Ga₂Se₅ [#5] was studied in HSE06, where its calculated energy band gap equals 2.1 eV.